First-principles data

At the r2SCAN level, AgNiTi (I4mm) shows a cell volume per atom of 14.5 Å³ per atom.

At the PBEsol level, Zr2TiRh3 (Immm) shows a cell volume per atom of 16.6 Å³ per atom.

At the SevenNet-0 (machine-learned potential) level, Hf6InPb (P-6m2) shows a cell volume per atom of 22.2 Å³ per atom.

At the LDA level, Al<sub>2</sub>AsBi (I-42d) shows a cell volume per atom of 26.2 Å³ per atom.

According to PBEsol, C<sub>5</sub>NbTa<sub>4</sub> (I4/m) has a cell volume per atom of 11.0 Å³ per atom.

According to PBEsol, CoCu<sub>2</sub>Ru (P4/mmm) has a cell volume per atom of 11.8 Å³ per atom.

At the MACE-MPA-0 (machine-learned potential) level, Cd<sub>6</sub>S<sub>9</sub>Se<sub>2</sub>TeZn<sub>6</sub> (P31m) shows a cell volume per atom of 24.6 Å³ per atom.

At the HSE06 level, CuNi<sub>3</sub>Pd (Cmcm) (remark: doubtful) shows a cell volume per atom of 12.6 Å³ per atom.

According to SevenNet-0 (machine-learned potential), AgAs<sub>6</sub>AuCa<sub>4</sub>Cu<sub>8</sub> (I-42m) has a cell volume per atom of 18.0 Å³ per atom.

According to PBEsol, LaIr2O6 (P-31m) has a cell volume per atom of 13.4 Å³ per atom.

At the r2SCAN level, FePtPdNi (R3m) shows a cell volume per atom of 13.5 Å³ per atom.

According to SevenNet-0 (machine-learned potential), AlGeScSe (I-4m2) has a cell volume per atom of 20.1 Å³ per atom.